With GFN1-xTB (tight binding), we obtain for Ge2Si3 (C2/m, no. 12) an average volume per atom of 23 Å^3/atom.